{"formula": "amorphous gallium-zinc oxide (1:2 Ga:Zn)", "case": "Zn atom (bonded to 4 O; 2.09 Å from the defect) at an O vacancy (charge +2; the missing O was bonded to 2 Ga and 2 Zn; nearest metals Zn at 2.1 Å, Ga at 2.2 Å, Ga at 2.5 Å, Zn at 2.6 Å and Zn at 3.1 Å)", "xc": "DFT (r2SCAN)", "remark": "such values missed their lab check; a learned potential made the glass; includes a lasting rearrangement of the glass; the sign means little, as η is near 1", "⁶⁷Zn quadrupole coupling constant (C_Q) [MHz]": -17.1, "quadrupolar asymmetry": 0.93}
{"formula": "amorphous In-Zn oxide (In:Zn = 1:5)", "case": "Zn atom (bonded to 4 O; 3.73 Å from the defect) at an O vacancy (charge 0; the missing O was bonded to 2 In and 2 Zn; nearest metals In at 1.2 Å, Zn at 2.0 Å, In at 2.5 Å, Zn at 2.7 Å and Zn at 3.6 Å)", "xc": "DFT (r2SCAN)", "remark": "such values missed their lab check; a learned potential made the glass", "⁶⁷Zn quadrupole coupling constant (C_Q) [MHz]": 14.8, "quadrupolar asymmetry": 0.56}
{"formula": "amorphous In-Zn oxide (In:Zn = 1:2)", "case": "Zn atom (bonded to 5 O; to 4 O without the defect; 2.31 Å from the defect) at an O vacancy (charge +2; the missing O was bonded to 1 In and 3 Zn; nearest metals Zn at 1.9 Å, Zn at 2.3 Å, In at 2.3 Å, Zn at 2.6 Å and Zn at 2.9 Å)", "xc": "LAK on r2SCAN geometries", "remark": "such values missed their lab check; a learned potential made the glass", "⁶⁷Zn quadrupole coupling constant (C_Q) [MHz]": -25.9}
{"formula": "amorphous gallium-zinc oxide (1:5 Ga:Zn)", "case": "Zn atom (bonded to 4 O; 3.07 Å from the defect) at interstitial H (charge -1; as a hydroxyl; nearest metals Zn at 2.2 Å, Zn at 2.4 Å, Zn at 2.4 Å, Zn at 2.4 Å and Zn at 2.8 Å)", "xc": "HSE06 on r2SCAN geometries", "remark": "such values missed their lab check; a learned potential made the glass; it may ionize in a larger cell; metals trap two of the electrons, and in HSE06 such forms are almost never as stable as charge +1; includes a lasting rearrangement of the glass", "⁶⁷Zn quadrupole coupling constant (C_Q) [MHz]": 15.9}